Simulation summary

CsInO2 in R-3m was studied in r2SCAN+D4, where its volume equals 17 Å^3/atom.